compound, space group, system, functional, remark, result
InNbO4, C2/m, on the lattice of GaNbO4, DFT-r2SCAN, -, static ε_r 18.4
TiRuCu4, F-43m, -, DFT-HSE06, -, average volume per atom 12.7 Å³ per atom
Sb2O2S, Pnnm, -, OFR2, -, conduction-band effective mass 0.22 mₑ
MgLa2Zn, P4/mmm, -, vdW-DF2, -, bulk modulus B 37 GPa
LaAu4Zn, F-43m, -, HISS, -, D(E) averaged from about 0.2 eV below to about 0.2 eV above E_F 0.477 states/eV per atom
Rb3TeH, Pm-3m, -, SG4, -, enthalpy of formation -0.60 eV/atom
Ba4O3, P-43m, -, DFT-PBEsol, doubtful: the gap is so narrow that the bands may be inverted, conduction-band effective mass 0.26 mₑ
Fe2CuAl3, P4/mmm, -1.5% [110] uniaxial strain, DFT-r2SCAN, -, average volume per atom 11.8 Å³ per atom